the 180° domain wall on (110) in polar orthorhombic (Pca21) HfO2, with the tetragonal pattern kept and the polar layers shifted by half a cell / GGA-PBEsol (remark: not checked against measurements) / wall energy: 418.3 mJ/m² / barrier for rigid one-step wall motion, O staying in its cation tetrahedron: 38.1 mJ/m² / ΔP across the wall (O staying in its cation tetrahedron): 108.7 μC/cm²
the 180° domain wall on (100) in polar orthorhombic (Pca21) ZrO2, with the tetragonal pattern kept and the polar layers in register / GGA-PBEsol (remark: not checked against measurements) / wall energy: 188.4 mJ/m² / E_b for moving the whole wall by one step via oxygen crossing the cation plane: 802.1 mJ/m² / polarization change across the domain wall, with oxygen crossing the cation plane: 132.6 μC/cm²